{"formula": "ordered MgIn0.5Ga0.5", "sg": "F222, orthorhombic", "xc": "MACE-MPA-0 (machine-learned potential)", "remark": "doubtful: the cell and its end members may not have kept one structure", "energy of mixing from In3Ga and Mg3Ga in the I4/mmm structure [meV/atom]": -39.01}